| Formula | Case | Theory | Remark | Energy change on moving the solute from a substitutional site in bulk Ru to the segregation site [eV] |
|---|---|---|---|---|
| Ti-doped (10-12)[1-210] symmetric tilt GB in hcp Ru | replacing ruthenium 1.9 Å from the grain-boundary plane, one solute atom for every 0.69 nm² | DFT (r2SCAN) | this method missed its lab check | -0.17 |